Crystal  Symmetry  Case  Theory  Result
4H-silicon carbide  P63mc  molybdenum interstitial, 4H, neutral charge state  r²SCAN  Mo–Si distance to the 3 nearest Si neighbors 2.20 Å; force constant k of the Mo–Si stretch (3 nearest Si atoms) 17.5 eV/Å²; Mo–C distance to the 3 nearest C neighbors 2.21 Å; force constant k of the Mo–C stretch (3 nearest C atoms) 14.1 eV/Å²; 4th to 6th shortest Mo–C interatomic distance 2.32 Å; radial spring constant between molybdenum and the 4th to 6th closest carbon atoms 6.7 eV/Å²
the second intermediate in the aqueous cleavage of the Sc-O bond of Sc(OH)2(H2O)-OSc(OH)2(H2O) (a cluster model of Sc2O3) by H2O2 (keeping its O-O bond)  -  3 further explicit waters, etchant at 1 mol/L, a path on which the metal first binds the new group; at this point: with the bond whole and a new group other than water on the metal  B3LYP-D4/C-PCM  Sc–O distance to the leaving group 2.164 Å